Simulation summary

Calculations on Sm₃AuO₆ (space group P1̄) with r²SCAN yield a ρ_calc of 8.52 g/cm3 and a formation energy ΔE_cp relative to the most competing phases of -10 meV/atom.

With r²SCAN, we obtain for W₃MoO₈ (space group P2) a ρ_calc of 9.88 g/cm3, a formation energy ΔE_cp relative to the most competing phases of 41 meV/atom, a cohesive energy E_c of 6.42 eV per atom and a D(E_F) of 0.21 per eV per atom.

With r²SCAN, we obtain for Sr₄Al₂Ti₂O₁₁ (space group I4/mmm) a ρ_calc of 4.95 g/cm3, a formation energy ΔE_cp relative to the most competing phases of 37 meV/atom and a cohesive energy E_c of 6.23 eV per atom.

Calculations on Ti2WSi6 (space group C222) with r²SCAN yield a ρ_calc of 6.04 g/cm3, a formation energy ΔE_cp relative to the most competing phases of 4 meV/atom, a cohesive energy E_c of 5.50 eV per atom and a D(E_F) of 0.25 per eV per atom.

With r²SCAN, we obtain for Gd₂YH₄ (space group P3̄m1) a ρ_calc of 6.17 g/cm3, a cohesive energy E_c of 3.70 eV per atom and a D(E_F) of 0.256 per eV per atom.

With optB86b-vdW, we obtain for Th2ONTe2 (space group Immm) a ρ_calc of 8.95 g/cm3 and a D(E_F) of 0.09 per eV per atom.

With r2SCAN+rVV10, we obtain for Pu2C3-type dilanthanum tricarbide a ρ_calc of 6.12 g/cm3, a formation energy ΔE_cp relative to the most competing phases of -2 meV/atom, a cohesive energy E_c of 6.64 eV per atom and a D(E_F) of 0.46 per eV per atom. Measurements on it find a density of 6.079 g/cm³ (X-ray density).

With r²SCAN, we obtain for CdHfO₃ (cadmium hafnate) (space group R3c) a ρ_calc of 8.82 g/cm3 and a cohesive energy E_c of 5.96 eV per atom.

With r²SCAN, we obtain for GdAuPb (space group F4̄3m) a ρ_calc of 11.65 g/cm3, a cohesive energy E_c of 4.21 eV per atom and a D(E_F) of 0.022 per eV per atom.

With r²SCAN, we obtain for ScMgAl₂ (space group Fm3̄m) a ρ_calc of 2.72 g/cm3, a formation energy ΔE_cp relative to the most competing phases of 212 meV/atom, a cohesive energy E_c of 3.42 eV per atom and a D(E_F) of 0.50 per eV per atom.

Calculations on Rh2Te (space group Fm-3m) with PBE yield a ρ_calc of 9.97 g/cm3, a formation energy ΔE_cp relative to the most competing phases of 55 meV/atom, a cohesive energy E_c of 4.78 eV per atom and a D(E_F) of 0.87 per eV per atom.

Calculations on BaCaZr₂O₆ (space group R3) with r²SCAN yield a ρ_calc of 5.36 g/cm3, a formation energy ΔE_cp relative to the most competing phases of 42 meV/atom and a cohesive energy E_c of 6.81 eV per atom.

With PBE, we obtain for CdB2S4 (space group I-4) a ρ_calc of 3.58 g/cm3, a formation energy ΔE_cp relative to the most competing phases of 61 meV/atom and a cohesive energy E_c of 4.07 eV per atom.

Calculations on BaNiGe (space group Pnma) with r²SCAN yield a ρ_calc of 5.90 g/cm3, a formation energy ΔE_cp relative to the most competing phases of -40 meV/atom, a cohesive energy E_c of 4.07 eV per atom and a D(E_F) of 0.65 per eV per atom.

Calculations on PtGeTe (space group P213) with r2SCAN+rVV10 yield a ρ_calc of 10.65 g/cm3, a formation energy ΔE_cp relative to the most competing phases of 24 meV/atom and a cohesive energy E_c of 4.71 eV per atom.

Calculations on KTiBr₃ (space group Pnma) with r2SCAN+rVV10 yield a ρ_calc of 3.71 g/cm3, a formation energy ΔE_cp relative to the most competing phases of -1 meV/atom and a cohesive energy E_c of 3.67 eV per atom.